Simulation summary

crystal  space group  system  method  remark  result
CoNi<sub>2</sub>Cu<sub>2</sub> intermetallic  R-3m, rhombohedral  -0.5% isotropic strain within the (0001) plane  GGA-PBEsol  -  average DOS within approximately ±0.2 eV of the Fermi level 0.958 states/eV per atom; near-E<sub>F</sub> spin polarization -64.00 %; largest atomic spin magnetic moment 1.642 Bohr magnetons; strain energy per atom 0.776 meV/atom; avg. in-plane stress (+ = tension) -2.210 GPa
Ga<sub>3</sub>AlN<sub>3</sub>Sb  Pmm2, orthorhombic  -  r²SCAN+D3(BJ)  -  average DOS within approximately ±0.2 eV of the Fermi level 0.145 states/eV per atom
NiCu intermetallic  R-3m, rhombohedral  with the lattice vectors of PtCu  GGA-PBE  -  average DOS within approximately ±0.2 eV of the Fermi level 1.179 states/eV per atom; average Fermi velocity 2.827 10⁵ m/s; near-E<sub>F</sub> spin polarization -59.12 %; largest atomic spin magnetic moment 0.467 Bohr magnetons
rock-salt ZnTe  Fm-3m  -  WC  -  average DOS within approximately ±0.2 eV of the Fermi level 0.490 states/eV per atom; average Fermi velocity 6.746 10⁵ m/s
CrWB2  Amm2  -  GGA-PBE  -  average DOS within approximately ±0.2 eV of the Fermi level 0.587 states/eV per atom; average Fermi velocity 4.063 10⁵ m/s
TaWSe<sub>2</sub>Te<sub>2</sub>  P-6m2, hexagonal  [1-100] axis strained uniaxially by -2%  optB88-vdW  -  average DOS within approximately ±0.2 eV of the Fermi level 0.534 states/eV per atom; strain energy per atom 4.037 meV/atom; uniaxial tensile stress (negative in compression) -2.644 GPa
ordered Sr<sub>0.5</sub>Ca<sub>0.5</sub>MnO<sub>3</sub>  Fm-3m, cubic  with the lattice vectors of SrCaTi<sub>2</sub>O<sub>6</sub>  GGA-PBEsol  doubtful  average DOS within approximately ±0.2 eV of the Fermi level 0.358 states/eV per atom; near-E<sub>F</sub> spin polarization 77.77 %
RuRh  Cmmm  -  LAK  doubtful: a missing or small moment may come from starting with too little spin, or none  average DOS within approximately ±0.2 eV of the Fermi level 1.513 states/eV per atom; average Fermi velocity 4.449 10⁵ m/s
zirconium sulfide (ZrS<sub>2</sub>)  Fm-3m, cubic  -  GFN1-xTB (tight binding)  -  average DOS within approximately ±0.2 eV of the Fermi level 0.644 states/eV per atom; average Fermi velocity 1.250 10⁵ m/s
tantalum tungsten sulfide (TaWS<sub>4</sub>)  P-6m2, hexagonal  (0001) in-plane biaxial strain of +2%, no out-of-plane cell relaxation  PBE+D3(BJ)  -  average DOS within approximately ±0.2 eV of the Fermi level 0.398 states/eV per atom; strain energy per atom 11.96 meV/atom; avg. in-plane stress (+ = tension) 5.282 GPa
TiMoCr<sub>2</sub> intermetallic  Fm-3m, cubic  -  revPBE  -  average DOS within approximately ±0.2 eV of the Fermi level 1.039 states/eV per atom; average Fermi velocity 4.081 10⁵ m/s
AgCuCoSn intermetallic  F-43m, cubic  -  WC  -  average DOS within approximately ±0.2 eV of the Fermi level 0.694 states/eV per atom; average Fermi velocity 4.583 10⁵ m/s; near-E<sub>F</sub> spin polarization -28.72 %; largest atomic spin magnetic moment 0.543 Bohr magnetons
ordered MgSnS<sub>0.5</sub>Te<sub>1.5</sub>  Pmmm, orthorhombic  -  GGA-PBE  -  average DOS within approximately ±0.2 eV of the Fermi level 0.105 states/eV per atom
MgVPBr  Pmm2, orthorhombic  -  GGA-PBEsol  -  average DOS within approximately ±0.2 eV of the Fermi level 0.669 states/eV per atom; average Fermi velocity 2.176 10⁵ m/s; near-E<sub>F</sub> spin polarization 93.53 %; largest atomic spin magnetic moment 2.448 Bohr magnetons
hcp Pd  -  -  WC  -  average DOS within approximately ±0.2 eV of the Fermi level 2.455 states/eV per atom; average Fermi velocity 2.369 10⁵ m/s
VW<sub>2</sub>Ge<sub>3</sub>Si<sub>3</sub>  Cm, monoclinic  -1.5% isotropic strain within the (001) plane  GGA-PBEsol  -  average DOS within approximately ±0.2 eV of the Fermi level 0.321 states/eV per atom; strain energy per atom 9.518 meV/atom; avg. in-plane stress (+ = tension) -7.541 GPa
NiAs-type AlP  P6<sub>3</sub>/mmc, hexagonal  +1% isotropic strain within the (0001) plane  GGA-PBEsol  doubtful  average DOS within approximately ±0.2 eV of the Fermi level 0.151 states/eV per atom; strain energy per atom 2.252 meV/atom
Fe<sub>3</sub>PtNi<sub>2</sub> intermetallic  C2/m, monoclinic  +2% isotropic strain within the (001) plane  GGA-PBE  -  average DOS within approximately ±0.2 eV of the Fermi level 0.635 states/eV per atom; near-E<sub>F</sub> spin polarization -49.07 %; largest atomic spin magnetic moment 2.772 Bohr magnetons; strain energy per atom 7.847 meV/atom; avg. in-plane stress (+ = tension) 5.016 GPa
ordered Ta<sub>0.5</sub>Nb<sub>0.5</sub>O<sub>2</sub>  Cmmm, orthorhombic  at p = 12 GPa  LDA  -  average DOS within approximately ±0.2 eV of the Fermi level 0.449 states/eV per atom
manganese iron germanide (MnFeGe<sub>4</sub>)  I422, tetragonal  -  r²SCAN  -  average DOS within approximately ±0.2 eV of the Fermi level 0.386 states/eV per atom; near-E<sub>F</sub> spin polarization -16.49 %; largest atomic spin magnetic moment 2.293 Bohr magnetons
ordered InTe<sub>0.5</sub>S<sub>0.5</sub>  R-3m, rhombohedral  -  MS2  -  average DOS within approximately ±0.2 eV of the Fermi level 0.478 states/eV per atom; average Fermi velocity 7.347 10⁵ m/s
ordered TiS<sub>0.5</sub>Se<sub>1.5</sub>  P3m1, trigonal  -  GFN1-xTB (tight binding)  doubtful: it relaxed to a cell whose proportions differ from the given one's by over 8%  average DOS within approximately ±0.2 eV of the Fermi level 0.714 states/eV per atom
WNbCSi  R3m, rhombohedral  -  GGA-PBE  -  average DOS within approximately ±0.2 eV of the Fermi level 0.789 states/eV per atom; average Fermi velocity 3.927 10⁵ m/s
PtSn<sub>4</sub> intermetallic  Ccce, orthorhombic  -  GGA-PBE  -  average DOS within approximately ±0.2 eV of the Fermi level 0.354 states/eV per atom